DFT results

We ran r2SCAN with independent particles and G0W0's gap on ordered Mg₀.₂Cd₀.₈Se (space group I4̄) and found that its spread of the onset of absorption between polarisations is 0.01 eV, its electronic permittivity by independent particles is 5.43 and its absorption coefficient at 589 nm is 0.00 per μm.